DFT results

| Formula | Space group | Case | Theory | Remark | Result |
|---|---|---|---|---|---|
| fluorite-type cobalt disilicide | Fm-3m | diffusion of cobalt-site ruthenium via cobalt vacancies, path: the lowest for long-range travel | RPBE | not checked against measurements | migration barrier 2.17 eV |
| Ni adatom on Al-terminated D513 Ni2Al3(0001) | - | unreconstructed, termination with the lowest surface energy | DFT (PBEsol) | the same calculation in r2SCAN missed its lab check on pure metals' adatoms; this ideal face wouldn't be stable in equilibrium | migration barrier 1.55 eV; activation energy of diffusion, formation plus migration (stoichiometric crystal at 300 °C) 2.38 eV |
| Ni vacancy on Ni-terminated δ-Ni2Si(100) | - | unreconstructed, termination with the lowest surface energy | RPBE | the same calculation in r2SCAN missed its lab check on pure metals' adatoms; a lower path may exist | migration barrier (across [010]) 1.75 eV; activation energy of diffusion, formation plus migration (across [010], stoichiometric crystal at 300 °C) 1.92 eV |
| InP (indium phosphide) | - | Al_i migration, path: the lowest for long-range travel, charge +3 | DFT (PBEsol) | - | migration barrier 1.37 eV |
| diffusion of the Al self-interstitial in bulk CoAl | - | - | RPBE | the same calculation in r2SCAN missed its lab check; the defect's lowest form includes an antisite, and might come apart; a path might leave an antisite behind; not relaxed in its magnetic state | migration barrier 0.62 eV |
| NiSi (nickel monosilicide) | Pnma | iron diffusion via vacancies, Ni-site species + V_Ni pair, cell setting with b < a < c | r2SCAN meta-GGA | not checked against measurements; an upper bound; activation energies built on it missed their lab check | migration barrier (along [010]) 2.51 eV; upper bound on the migration barrier (in all three dimensions) 2.86 eV; top of the highest hop in which the guest moves (above the lowest guest-vacancy pair) 2.39 eV |
| Ti2N | P42/mnm | Ag migration by the vacancy mechanism, on Ti's site, paired with a vacancy of Ti | optB86b-vdW on r2SCAN geometries | not checked against measurements; activation energies built on it missed their lab check | migration barrier (along [001]) 2.47 eV; upper bound on the migration barrier (in all three dimensions) 2.61 eV; top of the highest hop in which the guest moves (above the lowest guest-vacancy pair) 0.71 eV |
| platinum adatom on the silicon-terminated (001) face of Pt2Si in the I4/mmm structure | - | unreconstructed, termination with the lowest surface energy | RPBE | the same calculation in r2SCAN missed its lab check on pure metals' adatoms; this ideal face wouldn't be stable in equilibrium | migration barrier 0.19 eV; activation energy of diffusion, formation plus migration (stoichiometric crystal at 300 °C) 0.81 eV |
| adatom of ruthenium on the CsCl-type RuAl(211) surface terminated by both Al and Ru atoms | - | unreconstructed | RPBE | the same calculation in r2SCAN missed its lab check on pure metals' adatoms; its lowest form is Ru on Al's site plus Al adatom; uses lower magnetic states in which it wasn't relaxed; this ideal face wouldn't be stable in equilibrium | migration barrier (along [01-1]) 1.57 eV; activation energy of diffusion, formation plus migration (along [01-1], stoichiometric crystal at 300 °C) 1.87 eV; migration barrier counted from the lowest metastable state on its path (along [01-1]) 0.97 eV; saddle-point energy relative to the unreconstructed defect (along [01-1]) 0.96 eV; migration barrier (across [01-1]) 1.40 eV; activation energy of diffusion, formation plus migration (across [01-1], stoichiometric crystal at 300 °C) 1.70 eV |
| ZrSiO4 | I41/amd | B migration by the interstitial mechanism, path: the lowest for long-range travel along one line, charge +3 | DFT (PBEsol) | not checked against measurements | migration barrier 0.55 eV; migration volume (positive if pressure raises the barrier) 1.7 Å³; slope of the migration barrier with tensile biaxial strain in the (001) plane -48 meV/%; slope of the migration barrier with tensile strain under uniaxial stress along [100] (minimum over orientations) -31 meV/%; slope of the migration barrier with tensile strain under uniaxial stress along [100] (maximum over orientations) -14 meV/% |
| GaAs (gallium arsenide) | - | diffusion of gallium-site tin via gallium vacancies, path: the lowest for long-range travel, charge -2 | r2SCAN meta-GGA | - | migration barrier 2.16 eV |
| TiN (titanium nitride) | - | diffusion of titanium-site tungsten via titanium vacancies, path: the lowest for long-range travel | r2SCAN meta-GGA | not checked against measurements | migration barrier 4.43 eV |
| WSi2 (tungsten disilicide) | I4/mmm | copper diffusion via vacancies, substitutional on the Si site, paired with V_Si | optB86b-vdW on r2SCAN geometries | not checked against measurements; activation energies built on it missed their lab check | migration barrier (within the (001) plane) 0.61 eV; upper bound on the migration barrier (in all three dimensions) 1.67 eV; top of the highest hop in which the guest moves (above the lowest guest-vacancy pair) 0.61 eV |
| diffusion of the Si self-interstitial in bulk fluorite NiSi2 | - | - | RPBE | not checked against measurements; the defect's lowest form includes an antisite, and might come apart | migration barrier 0.88 eV |
| TaSi2 | P6222 | Cu migration by the vacancy mechanism, on Si's site, paired with a vacancy of Si | r2SCAN meta-GGA | not checked against measurements; activation energies built on it missed their lab check | migration barrier (in all three dimensions) 1.04 eV; top of the highest hop in which the guest moves (above the lowest guest-vacancy pair) 1.04 eV |
| cubic boron arsenide | F-43m | Mg_i migration, path: the lowest for long-range travel, charge +2 | r2SCAN meta-GGA | not checked against measurements | migration barrier 2.10 eV; migration volume (positive if pressure raises the barrier) 4.1 Å³; slope of the migration barrier with tensile biaxial strain in the (001) plane -56 meV/%; slope of the migration barrier with tensile strain under uniaxial stress along [110] (minimum over orientations) -75 meV/%; slope of the migration barrier with tensile strain under uniaxial stress along [110] (maximum over orientations) 20 meV/% |